## amorphous oxide of In and Ga in the atomic ratio 1:5, O atom (bonded to 1 In and 3 Ga; 3.99 Å from the defect) at an O vacancy holding one H (charge +1; as H on metal; the missing O was bonded to 3 Ga; nearest metals Ga at 1.8 Å, Ga at 1.8 Å, Ga at 2.2 Å, Ga at 3.5 Å and Ga at 3.9 Å)
HSE06 on r2SCAN geometries results
remark: such values missed their lab check; a learned potential made the glass
¹⁷O quadrupolar coupling constant C_Q: -4.13 MHz

## amorphous form of InGaZnO4, O atom (bonded to 1 In and 2 Ga; 3.05 Å from the defect) at an O vacancy holding one H (charge -1; as H on metal; the missing O was bonded to 3 In and 1 Ga; nearest metals Ga at 2.0 Å, Ga at 2.2 Å, In at 2.3 Å, In at 2.3 Å and In at 2.9 Å)
r2SCAN results
remark: such values missed their lab check; a learned potential made the glass; metals trap two of the electrons, and in HSE06 such forms are almost never as stable as charge +1; includes a lasting rearrangement of the glass
¹⁷O quadrupolar coupling constant C_Q: 3.49 MHz
quadrupole asymmetry parameter η: 0.85

## a-InGaZnO (In:Ga:Zn = 4:2:3), O atom (bonded to 2 In, 1 Ga and 1 Zn at 1.87 to 2.22 Å), defect-free, quenched sample 3
r2SCAN results
remark: such values missed their lab check; a learned potential made the glass
¹⁷O quadrupolar coupling constant C_Q: 2.88 MHz
quadrupole asymmetry parameter η: 0.77

## amorphous form of In2O3, O atom (bonded to 4 In; 2.60 Å from the defect) at interstitial H (charge -1; as H on metal; nearest metals In at 1.8 Å, In at 2.0 Å, In at 2.2 Å, In at 3.0 Å and In at 3.4 Å)
HSE06 on r2SCAN geometries results
remark: such values missed their lab check; a learned potential made the glass; usually not the lowest form at this charge; includes a lasting rearrangement of the glass
¹⁷O quadrupolar coupling constant C_Q: -1.35 MHz

## amorphous In-Ga-Zn oxide (In:Ga:Zn = 1:1:4), O atom (bonded to 1 In and 3 Zn; 2.93 Å from the defect) at an O vacancy holding one H (charge +1; as H on metal; the missing O was bonded to 4 Zn; nearest metals Zn at 2.1 Å, Zn at 2.3 Å, Zn at 2.4 Å, Zn at 2.6 Å and Zn at 3.3 Å)
LAK on r2SCAN geometries results
remark: such values missed their lab check; a learned potential made the glass; includes a lasting rearrangement of the glass; the sign means little, as η is near 1
¹⁷O quadrupolar coupling constant C_Q: -1.42 MHz

## a-InGaZnO (In:Ga:Zn = 5:1:6), O atom (bonded to 2 In and 2 Zn at 2.01 to 2.13 Å), defect-free, quenched sample 1
r2SCAN results
remark: such values missed their lab check; a learned potential made the glass; the sign means little, as η is near 1
¹⁷O quadrupolar coupling constant C_Q: 2.94 MHz
quadrupole asymmetry parameter η: 0.93

## amorphous In-Ga-Zn oxide (In:Ga:Zn = 1:3:6), O atom (bonded to 2 Ga and 1 Zn at 1.83 to 1.91 Å), defect-free, quenched sample 1
LAK on r2SCAN geometries results
remark: such values missed their lab check; a learned potential made the glass
¹⁷O quadrupolar coupling constant C_Q: 4.42 MHz

## a-InGaZnO (In:Ga:Zn = 4:1:1), O atom (bonded to 3 In at 2.05 to 2.16 Å), defect-free, quenched sample 2
HSE06 on r2SCAN geometries results
remark: such values missed their lab check; a learned potential made the glass; the sign means little, as η is near 1
¹⁷O quadrupolar coupling constant C_Q: -4.49 MHz

## amorphous oxide of In and Ga in the atomic ratio 3:1, O atom (bonded to 3 In at 2.05 to 2.13 Å), defect-free, quenched sample 2
r2SCAN results
remark: such values missed their lab check; a learned potential made the glass
¹⁷O quadrupolar coupling constant C_Q: 2.26 MHz
quadrupole asymmetry parameter η: 0.32

## amorphous oxide of In and Ga in the atomic ratio 1:2, O atom (bonded to 1 In and 2 Ga at 1.84 to 2.17 Å) (the higher in coupling of 2 such), defect-free, quenched sample 1
r2SCAN results
remark: such values missed their lab check; a learned potential made the glass
¹⁷O quadrupolar coupling constant C_Q: 4.37 MHz
quadrupole asymmetry parameter η: 0.79

## amorphous In-Ga-Zn oxide (In:Ga:Zn = 2:1:1), O atom (bonded to 2 In and 1 Zn; 3.95 Å from the defect) at interstitial H (charge -1; as H on metal; nearest metals Ga at 1.5 Å, In at 2.3 Å, In at 2.9 Å, In at 3.1 Å and In at 3.3 Å)
r2SCAN results
remark: such values missed their lab check; a learned potential made the glass; usually not the lowest form at this charge; includes a lasting rearrangement of the glass
¹⁷O quadrupolar coupling constant C_Q: -2.49 MHz
quadrupole asymmetry parameter η: 0.87

## amorphous In-Ga-Zn oxide (In:Ga:Zn = 3:1:2), O atom (bonded to 3 In and 1 Zn; 2.72 Å from the defect) at interstitial H (charge -1; as a hydroxyl; nearest metals Zn at 2.4 Å, Zn at 2.4 Å, Zn at 2.5 Å, In at 2.8 Å and In at 2.9 Å)
r2SCAN results
remark: such values missed their lab check; a learned potential made the glass; metals trap two of the electrons, and in HSE06 such forms are almost never as stable as charge +1
¹⁷O quadrupolar coupling constant C_Q: 2.00 MHz
quadrupole asymmetry parameter η: 0.49

## a-InGaZnO (In:Ga:Zn = 3:1:1), O atom (bonded to 2 Ga and 1 Zn; 2.58 Å from the defect) at an O vacancy holding one H (charge +1; as H on metal; the missing O was bonded to 2 In and 1 Ga; nearest metals Ga at 1.6 Å, In at 2.2 Å, In at 2.6 Å, In at 3.2 Å and In at 3.6 Å)
r2SCAN results
remark: such values missed their lab check; a learned potential made the glass
¹⁷O quadrupolar coupling constant C_Q: -4.26 MHz
quadrupole asymmetry parameter η: 0.85

## a-InGaZnO (In:Ga:Zn = 1:2:1), O atom (bonded to 2 Ga and 1 Zn; to 1 In and 2 Zn without the defect; 3.52 Å from the defect) at interstitial H (charge -1; as a hydroxyl; nearest metals Ga at 2.3 Å, In at 2.4 Å, Ga at 2.6 Å, Zn at 2.6 Å and In at 2.6 Å)
HSE06 on r2SCAN geometries results
remark: such values missed their lab check; a learned potential made the glass; metals trap two of the electrons, and in HSE06 such forms are almost never as stable as charge +1; includes a lasting rearrangement of the glass
¹⁷O quadrupolar coupling constant C_Q: 5.44 MHz

## a-InGaZnO (In:Ga:Zn = 10:1:1), O atom (bonded to 4 In at 2.10 to 2.35 Å), defect-free, quenched sample 3
HSE06 on r2SCAN geometries results
remark: such values missed their lab check; a learned potential made the glass
¹⁷O quadrupolar coupling constant C_Q: -2.48 MHz

## amorphous Ga-Zn oxide (Ga:Zn = 1:1), O atom (bonded to 2 Ga and 1 Zn; 3.96 Å from the defect) at an O vacancy (charge 0; the missing O was bonded to 3 Ga; nearest metals Ga at 1.5 Å, Ga at 1.7 Å, Ga at 2.7 Å, Zn at 3.1 Å and Zn at 3.2 Å)
HSE06 on r2SCAN geometries results
remark: such values missed their lab check; a learned potential made the glass
¹⁷O quadrupolar coupling constant C_Q: 4.96 MHz

## amorphous oxide of Ga and Zn in the atomic ratio 1:2, O atom (bonded to 2 Ga and 1 Zn; 2.01 Å from the defect) at interstitial H (charge +1; as a hydroxyl; nearest metals Zn at 2.3 Å, Ga at 2.4 Å, Ga at 2.8 Å, Zn at 3.0 Å and Zn at 3.1 Å)
HSE06 on r2SCAN geometries results
remark: such values missed their lab check; a learned potential made the glass; includes a lasting rearrangement of the glass
¹⁷O quadrupolar coupling constant C_Q: 3.97 MHz

## amorphous oxide of Ga and Zn in the atomic ratio 1:5, O atom (neighbours Ga at 1.88 Å (which has 4 O), Zn at 1.96 Å (4 O), Zn at 2.09 Å (4 O), Zn at 2.18 Å (4 O); 2.66 Å from the defect) at an O vacancy (charge +2; the missing O was bonded to 1 Ga and 2 Zn; nearest metals Zn at 2.3 Å, Zn at 2.6 Å, Zn at 2.7 Å, Zn at 2.7 Å and Ga at 3.1 Å)
LAK on r2SCAN geometries results
remark: such values missed their lab check; a learned potential made the glass; includes a lasting rearrangement of the glass
¹⁷O quadrupolar coupling constant C_Q: 3.37 MHz
quadrupole asymmetry parameter η: 0.29

## amorphous oxide of In and Ga in the atomic ratio 1:1, O atom (bonded to 1 In and 2 Ga; 3.67 Å from the defect) at interstitial H (charge -1; as a hydroxyl; nearest metals Ga at 2.3 Å, In at 2.5 Å, In at 2.8 Å, In at 3.1 Å and In at 3.4 Å)
r2SCAN results
remark: such values missed their lab check; a learned potential made the glass; metals trap two of the electrons, and in HSE06 such forms are almost never as stable as charge +1; includes a lasting rearrangement of the glass
¹⁷O quadrupolar coupling constant C_Q: 6.30 MHz
quadrupole asymmetry parameter η: 0.25

## amorphous oxide of In and Zn in the atomic ratio 1:5, O atom (neighbours Zn at 1.94 Å (which has 4 O), Zn at 1.95 Å (4 O), Zn at 1.97 Å (3 O), Zn at 2.01 Å (3 O); 2.65 Å from the defect) at an O vacancy (charge 0; the missing O was bonded to 4 Zn; nearest metals Zn at 1.5 Å, Zn at 1.8 Å, Zn at 2.0 Å, Zn at 2.4 Å and Zn at 3.2 Å)
r2SCAN results
remark: such values missed their lab check; a learned potential made the glass
¹⁷O quadrupolar coupling constant C_Q: 2.20 MHz
quadrupole asymmetry parameter η: 0.83

## a-InGaZnO (In:Ga:Zn = 2:2:1), O atom (bonded to 3 In and 1 Ga; to 2 In and 1 Ga without the defect; 3.64 Å from the defect) at interstitial H (charge +1; as a hydroxyl; nearest metals Zn at 2.4 Å, In at 2.6 Å, In at 2.7 Å, Zn at 2.8 Å and Ga at 2.9 Å)
LAK on r2SCAN geometries results
remark: such values missed their lab check; a learned potential made the glass; the sign means little, as η is near 1
¹⁷O quadrupolar coupling constant C_Q: 2.01 MHz

## amorphous oxide of In and Zn in the atomic ratio 1:3, O atom (bonded to 2 In and 2 Zn; 3.53 Å from the defect) at an O vacancy (charge 0; the missing O was bonded to 1 In and 3 Zn; nearest metals In at 1.7 Å, Zn at 1.8 Å, Zn at 1.9 Å, Zn at 2.3 Å and Zn at 3.4 Å)
HSE06 on r2SCAN geometries results
remark: such values missed their lab check; a learned potential made the glass
¹⁷O quadrupolar coupling constant C_Q: 2.90 MHz

## a-InGaZnO (In:Ga:Zn = 1:3:2), O atom (bonded to 3 Ga; 3.59 Å from the defect) at an O vacancy holding two H (charge 0; as two H on metals; the missing O was bonded to 1 In, 1 Ga and 2 Zn; nearest metals Zn at 1.7 Å, Ga at 1.9 Å, Zn at 2.3 Å, In at 2.4 Å and Zn at 3.5 Å)
LAK on r2SCAN geometries results
remark: such values missed their lab check; a learned potential made the glass
¹⁷O quadrupolar coupling constant C_Q: 5.02 MHz

## a-InGaZnO (In:Ga:Zn = 5:1:3), O atom (bonded to 4 In; 3.83 Å from the defect) at interstitial H (charge -1; as a hydroxyl; nearest metals Zn at 2.3 Å, Zn at 2.6 Å, Zn at 2.6 Å, In at 2.7 Å and Ga at 3.0 Å)
r2SCAN results
remark: such values missed their lab check; a learned potential made the glass; it may ionize in a larger cell; metals trap two of the electrons, and in HSE06 such forms are almost never as stable as charge +1
¹⁷O quadrupolar coupling constant C_Q: 2.04 MHz
quadrupole asymmetry parameter η: 0.35